- low-density non-crystalline InGaZnO4 (mass density 4.75 g/cm³), Ga atom (bonded to 4 O; 2.35 Å from the defect) at interstitial H (charge -1; as a hydroxyl; nearest metals Ga at 2.4 Å, Ga at 2.5 Å, Zn at 2.5 Å, Zn at 3.2 Å and In at 3.4 Å): HSE06 on r²SCAN geometries (remark: such values missed their lab check; a learned potential made the glass; metals trap two of the electrons, and in HSE06 such forms are almost never as stable as charge +1; includes a lasting rearrangement of the glass) ⁷¹Ga quadrupolar coupling constant C_Q 22.4 MHz
- amorphous InGaZn4O7 with an amorphous Al2O3 overlayer, Ga atom (bonded to 3 O at 1.86 to 1.89 Å and 1 N at 1.88 Å; bonded to the added N; 0.4 Å into the amorphous Al2O3 from the interface) at an O vacancy with added NH (charge 0; at the interface) in a stack: PBEsol ΔSCF on HSE06 geometries (remark: atoms' shifts narrowly missed their lab check; one small model of the interface; includes a wider rearrangement of the stack; atoms move off their sites) Ga 2p binding energy shift with respect to the same atom without the defect -0.67 eV, ΔE_B^initial(Ga 2p) vs. the same atom without the defect -0.60 eV, final-state contribution to the Ga 2p core-level shift relative to the same atom without the defect -0.07 eV
- interstitial H near the interface of h-BN on monolayer MoS2, 0.5 Å into the h-BN from interface 1, bonded to 1 N at charge +1, bonded to 1 S at charge -1: HSE06+D3(BJ) (remark: one site in one model) total spin moment in charge state +1 0.00 μB, shortest interatomic distance from the H atom to a bonded neighbour, N, charge state +1 1.06 Å, q_IAO(H), charge state +1 0.32 e
- beta-Si3N4 [P63/m], Al on Si's site next to a vacancy of N, charge -1, spin 1/2, on the N site with 3 Si at a mean 1.73 Å, about Cs symmetry, nucleus: Si with 3 N at 1.76 to 1.78 Å, with the most spin: PBEsol on HSE06 geometries spin density integrated over the atom's Voronoi cell 0.279 electrons